DFT results

YSbO₄ (I4₁/a, #88) by r²SCAN (remark: without LO-TO splitting) -> maximum zone-center phonon frequency (no LO-TO splitting) 734 cm^-1